Calculated properties

| formula | space group | theory | calculated band gap [eV] |
|---|---|---|---|
| RbPbCuCl₆ | C2 | HSE | 0.93 |
| Sr3VSi2O8 | P-3m1 | HSE | 3.53 |